With PBEsol at r²SCAN's lattice, we obtain for a tin–nitrogen defect pair (Sn<sub>Hf</sub>–N<sub>i</sub>) in monoclinic hafnium dioxide (charge -1, at a 3-fold site of O, C1 symmetry) a N–O bond length at the defect of 1.435 angstrom.